Compound; Space group; Functional; Remark; Effective mass of electrons [m_0]
CsNaTlBi; R3m; PBEsol; doubtful: the gap is so narrow that the bands may be inverted; 0.26
Si4H8N2S2; C2/c; r²SCAN+rVV10; -; 1.19